an N dangling bond (backed by two Ga and one Al) with added F near the interface of Al2O3 on Al0.25Ga0.75N(0001), 1.3 Å into the Al0.25Ga0.75N from interface 2, the N face, (000-1), of Al0.25Ga0.75N against Al2O3 by HISS (remark: one site in one model; a lower structure may be missing; the passivant doesn't stay bonded at the defect; the defect moves or rebonds away from this site; the same calculation in HSE06 missed its lab check) -> 0/-1 trap level above the Al₀.₂₅Ga₀.₇₅N valence band edge 1.57 eV, -1/-2 trap level above the Al₀.₂₅Ga₀.₇₅N valence band edge 2.49 eV
amorphous In-Zn-O with In:Zn = 5:1, In atom (bonded to 5 O at 2.09 to 2.24 Å), pristine structure from quench run 7 by LAK on r2SCAN geometries (remark: such values missed their lab check, which had only other elements; a learned potential made the glass) -> ¹¹⁵In quadrupolar coupling constant C_Q -153 MHz
α-Al2O3 (R-3c), Zr on Al's site, neutral, 1 unpaired electron by PBEsol (remark: sensitive to a small gap between the defect's levels) -> bond-stretching force constant k between Zr and its nearest O neighbor 16.2 eV/Å², bond-stretching force constant between zirconium and its 2nd closest oxygen atom 13.5 eV/Å², Zr–O stretching force constant for the 3rd nearest O atom 12.3 eV/Å², Zr–O stretching force constant for the 4th nearest O atom 7.0 eV/Å², Zr–O stretching force constant for the 5th nearest O atom 4.1 eV/Å², Zr–O stretching force constant for the 6th nearest O atom 6.1 eV/Å²
bare rutile SnO2(110), ordered monolayer of the amine C4H11N (R-NH2 → RNH2*, R = butyl) by optB88-vdW on rev-vdW-DF2 geometries (remark: not checked against measurements; sensitive to the slab's thickness; a small difference, which magnifies errors; at one density or more, not every molecule is bonded to the surface) -> differential reaction energy per molecule from 3.11 to 4.66 molecules/nm² (negative = favorable) -0.7 eV
amorphous Ga-Zn-O with Ga:Zn = 1:1, Ga atom (bonded to 4 O at 1.81 to 1.90 Å) (the highest in coupling of 3 such), pristine structure from quench run 3 by LAK on r2SCAN geometries (remark: such values missed their lab check; a learned potential made the glass) -> ⁷¹Ga quadrupole coupling constant (C_Q) 22.9 MHz
a regular O atom (as a self-trapping site) near the interface of SiO2 on the polar faces of 4H-SiC (model 3), 1.0 Å into the amorphous SiO2 from interface 1, the Si face, (0001), of 4H-SiC against SiO2, at a site bonded to 2 Si by HSE06 (remark: one site in one model; shallow levels aren't counted) -> charge state stable throughout the bandgap of 4H-SiC 0.00 e
GaN (gallium mononitride), Fe(Ga)-In(Ga) pair, charge 0, spin 5/2, about Cs symmetry, nucleus: Fe with 4 N at 1.95 to 1.98 Å, part of the defect and with the most spin by DD-PBE0 on HSE06 geometries (remark: transition-metal guests' couplings missed their lab check; the orbital term is left out, and may be large) -> ⁵⁷Fe Fermi contact coupling -14.6 MHz, anisotropic ⁵⁷Fe hyperfine coupling constant b (A∥ = a + 2b) -0.10 MHz
monoclinic-phase (001) HfO₂ on top of a-SiO₂, O atom (bonded to 2 Si at 1.62 to 1.63 Å with an angle of 146°; 4.3 Å from the defect's centre; 3.6 Å into the amorphous SiO2 from the interface) at an O vacancy (charge +2; 6.2 Å into the amorphous SiO2 from the interface) in a stack by PBEsol ΔSCF on HSE06 geometries (remark: atoms' shifts narrowly missed their lab check; one small model of the interface; includes a wider rearrangement of the stack; atoms move off their sites; includes this model's interface dipole) -> final-state component of the O 1s CLS vs. the mean line in the interior of pristine m-HfO₂ 1.48 eV
cleavage of the Ga–O bond by HCl in water for the GaCl₂(H₂O)-OGa(OH)₂(H₂O) cluster model of Ga₂O₃, 3 additional explicit water molecules, 1 M preassociated etchant, incoming ligand binds to the metal first by r2SCAN-D4/SMD//B3LYP-D4 (remark: this method missed its lab check; the change with temperature is unreliable; the metal has fewer neighbors than in many solids, so may react far more easily than its film; the metal may hold too few waters; ωB97M-V's barriers on metals are below measured ones; forms with a further bridge, which can be much lower, were left out) -> base-10 logarithm of the per-bond Eyring rate in s⁻¹ at 80 °C and a pre-associated etchant concentration of 1 mol L⁻¹ 7.5
bare, distorted (100) surface of cubic TaN, F atom (bonded to W) of intact adsorbed WF6, adsorbed at a surface density of 0.65 × 10¹⁴ per cm² by r2SCAN+rVV10 (remark: the thin slab distorts; the surface is metastable, as it has a lower form; a lower magnetic state wasn't used; a bond of the surface opens) -> internuclear distance of the fluorine-tungsten bond 1.91 Å, height relative to the topmost heavy atom of the surface before adsorption 3.5 Å
Si₀.₅Ge₀.₅(100) surface with OH bound to the Si atom and H to the Ge atom of each dimer, on alternating sides of the row, Si atom (in SiH3; bonded to 3 H, and to O of the surface) of the adsorbed product of the step O-H* + SiH3(NiPr2) → O-SiH3* + HNiPr2, adsorbed at a surface density of 0.82 × 10¹⁴ per cm² by r2SCAN ΔSCF on r2SCAN+rVV10 geometries (remark: its lab check passed, but had no case like this; one random arrangement of the alloy; the product may have lower forms) -> Si 2p3/2 BE (vs. E_vac of the adsorbate-free surface, one-point calibration to experiment) 105.96 eV, Si 2p3/2 BE shift from the substrate signal 2.33 eV, initial-state Si 2p3/2 chemical shift referenced to the substrate signal 0.29 eV, core-hole screening contribution to the Si 2p3/2 BE shift relative to the substrate signal 2.04 eV
an O vacancy with added S near the interface of amorphous HfO2 on amorphous InGaZn4O7, 0.2 Å into the amorphous HfO2 from interface 1 by HSE06 (remark: one site in one model; shallow levels aren't counted; the passivant doesn't stay bonded at the defect; the defect moves or rebonds away from this site; includes a wider rearrangement of the stack; a more oxidized form may be more stable; its depth differs with its charge) -> energetically favored charge state with the Fermi level at the top of the valence band of amorphous InGaZn₄O₇ 6 e
Ru(0001) + 1/4 ML O (hcp hollows, 2×2), band of the symmetric C-H stretch of CH3 bonded to Ru (one mode per cell) at the reacting site after the step Pt(MeCp)Me3 → Pt(MeCp)Me2* + Me*, lateral cell size 1.0 nm² by rev-vdW-DF2 (remark: such values missed their lab check in r2SCAN+rVV10; the product may have lower forms) -> harmonic vibrational frequency 2914 1/cm
reaction ScBr* → Sc* + Br* on Sc/Si-terminated ScSi(010) (axes c < a < b) by optB88-vdW//rev-vdW-DF2 (remark: the same calculation in rev-vdW-DF2 missed its lab check) -> activation energy (E_a) relative to the adsorbed reactant state 0.58 eV
4H-carborundum (No. 186), Ge(Si)-V(Si) pair, both on k sites of Si, spin moment 2 μB in charge state -2 and 1 μB in charge state -3 by DD-r2SCAN (remark: the spin is unsure; the pair isn't bound at some charges; the carrier changes its orbital on the way; from an extrapolated curve; such barriers missed their lab check, and real ones can be far lower) -> height of the crossing point above the initial-state minimum in the configuration coordinate diagram, electron capture at q = -2 0.05 eV
single Ti adatom on 3% biaxially tensile-strained Cu(111) by PBEsol (remark: not checked against measurements) -> lowest hopping diffusion barrier 0.025 eV
gaseous BiMe2, name: dimethylbismuth by binary-encounter-Bethe (BEB) theory on G0W0 levels//ωB97X-D3(BJ) (remark: not checked against measurements) -> peak position of the electron-impact ionization cross section 60 eV
OsSi (Pm-3m), free-standing 0.56 nm diameter [110] nanowire, 8 atoms per repeat, as Os4Si4 by PBEsol on rescaled r2SCAN geometries -> maximum atomic magnetic moment 0.44 μB, min. on-site moment μ_min (negative if antiparallel to μ_max) 0.00 μB, net magnetic moment per 8-atom cell (sum of atomic moments) 1.74 μB
AlH(CH₃)₂ adsorbed on an aluminum-terminated RuAl(100) slab precovered with 5.6 chlorine atoms per nm², simulation cell of 1.07 nm² in the surface plane by rev-vdW-DF2 (remark: this method missed its lab check on clean surfaces; the search may have missed a lower arrangement of the layer) -> adsorption energy E_ads (negative = bound) -2.33 eV, ΔΔE_ads vs. clean surface (positive = weaker binding) -0.33 eV
NiAl (Pm-3m), randomly placed Cl atoms on Ni sites, 11.8 per 100 lattice sites, or 24% of the Ni sites, atoms at rest, averaged over directions by PBEsol + Kubo-Greenwood (remark: the lattice partly rebuilt itself on relaxing; a cell changed shape, which a film might not allow) -> residual electrical resistivity 182 μΩ cm, ratio of residual resistivity ρ_0 to defect content 15 μΩ cm per % of sites
ordered Hf₀.₅Zr₀.₅O₂ (No. 7), Ga(Hf)-W(Hf) pair, polar orthorhombic phase, Hf and Zr in alternate (001) planes, charge -1, spin 1, about C1 symmetry, nucleus: Zr with 7 O at 2.08 to 2.29 Å, 3.38 Å from the atom with the most spin by PBEsol on HSE06 geometries (remark: hardly checked against measurements for such a metal; the isotropic part lacks core polarization) -> axial hyperfine parameter b of ⁹¹Zr (defined by A∥ = a + 2b) -0.56 MHz
W₂C (tungsten hemicarbide) (No. 162), Bi(C) center, most favorable crystallographically distinct site by PBEsol on r2SCAN geometries (remark: not checked against measurements) -> defect formation energy of dissolved Bi, carbon chemical potential from diamond, Bi from its bulk 9.27 eV
CdTe (cadmium(II) telluride), Na(Cd) center, charge -1, atom: Cd with 4 Te at 2.79 to 2.86 Å, 4.7 Å from the defect by HSE06 ΔSCF on r2SCAN geometries (remark: such values missed their lab check, which had only other elements) -> E_B(Cd 3d) − E_B(Cd 3d, perfect crystal) -0.31 eV
amorphous Si₂N₂O terminated with 1.7 NH₂, 3.4 OH and 3.4 NH per nm², C atom (bonded to H, O and C, and to N of the surface) of intact adsorbed MeCHO, adsorbed at a surface density of 0.85 × 10¹⁴ per cm² by r2SCAN ΔSCF on r2SCAN+rVV10 geometries (remark: its lab check passed, but had no case like this; one small patch, and a learned potential made the glass; the surface is metastable, as it has a lower form; at best metastable, as a reacted form is lower) -> C 1s BE (vs. E_vac of the adsorbate-free surface, one-point calibration to experiment) 292.70 eV